Computed values

At the detailed balance with unit sticking on optB88-vdW//rev-vdW-DF2 level, Al(CH3)2Cp adsorbed on Al/Cu-terminated θ-CuAl2(101) (remark: the same calculation in rev-vdW-DF2 missed its lab check on binding energies) shows a log10 of the desorption rate constant in s⁻¹ at 200 °C of 4.5, a log10 of the desorption rate constant in s⁻¹ at 300 °C of 6.8 and a log10 of the desorption rate constant in s⁻¹ at 400 °C of 8.3. At the detailed balance with unit sticking on rev-vdW-DF2 level, SiBr3CH3 adsorbate on Mo5Si3(110), Si-terminated (remark: this method missed its lab check on binding energies; an adsorbed state has a lower form, perhaps behind a barrier) shows a log10 of the desorption rate constant in s⁻¹ at 200 °C of 12.4, a log10 of the desorption rate constant in s⁻¹ at 300 °C of 13.1 and a log10 of the desorption rate constant in s⁻¹ at 400 °C of 13.5. At the detailed balance with unit sticking on r2SCAN+rVV10//rev-vdW-DF2 level, Al(C2H5)2(acetylacetonate) adsorbed on Al-terminated NiAl(100) (acac: acetylacetonate) (remark: the same calculation in rev-vdW-DF2 missed its lab check on binding energies) shows a log10 of the desorption rate constant in s⁻¹ at 200 °C of -17.4, a log10 of the desorption rate constant in s⁻¹ at 300 °C of -10.8 and a log10 of the desorption rate constant in s⁻¹ at 400 °C of -6.2. According to detailed balance with unit sticking on r2SCAN+rVV10//rev-vdW-DF2, Ti(N(CH3)2)4 adsorbed on Si/Ti-terminated Ti5Si3(0001) (remark: the same calculation in rev-vdW-DF2 missed its lab check on binding energies; run without spin, with rev-vdW-DF2's change with spin added) has a log10 of the desorption rate constant in s⁻¹ at 200 °C of -13.9, a log10 of the desorption rate constant in s⁻¹ at 300 °C of -7.5 and a log10 of the desorption rate constant in s⁻¹ at 400 °C of -3.0. According to detailed balance with unit sticking on optB88-vdW//rev-vdW-DF2, RuO3 adsorbed on Al/Ru-terminated RuAl(110) (remark: the same calculation in rev-vdW-DF2 missed its lab check on binding energies; some starts fell apart, so it may be short-lived) has a log10 of the desorption rate constant in s⁻¹ at 200 °C of -39.3, a log10 of the desorption rate constant in s⁻¹ at 300 °C of -29.4 and a log10 of the desorption rate constant in s⁻¹ at 400 °C of -22.4. According to detailed balance with unit sticking on r2SCAN+rVV10//rev-vdW-DF2, Al(acac)I2 adsorbed on Al-terminated Ni2Al3(10-11) (acac: acetylacetonate) (remark: the same calculation in rev-vdW-DF2 missed its lab check on binding energies; some starts fell apart, so it may be short-lived) has a log10 of the desorption rate constant in s⁻¹ at 200 °C of -12.8, a log10 of the desorption rate constant in s⁻¹ at 300 °C of -7.1 and a log10 of the desorption rate constant in s⁻¹ at 400 °C of -3.1. According to detailed balance with unit sticking on optB88-vdW//rev-vdW-DF2, Al(CH3CH(CH2)CH3)Cl2 on Al-terminated D0_23 ZrAl3(110) (remark: the same calculation in rev-vdW-DF2 missed its lab check on binding energies) has a log10 of the desorption rate constant in s⁻¹ at 200 °C of -3.9, a log10 of the desorption rate constant in s⁻¹ at 300 °C of -0.1 and a log10 of the desorption rate constant in s⁻¹ at 400 °C of 2.6. At the detailed balance with unit sticking on r2SCAN+rVV10//rev-vdW-DF2 level, adsorbed cyclo-CH2CH2CH2CH2CH2CH2CHCH on the (100) surface of rhodium (remark: the same calculation in rev-vdW-DF2 missed its lab check on binding energies) shows a log10 of the desorption rate constant in s⁻¹ at 200 °C of -6.3, a log10 of the desorption rate constant in s⁻¹ at 300 °C of -2.1 and a log10 of the desorption rate constant in s⁻¹ at 400 °C of 0.8.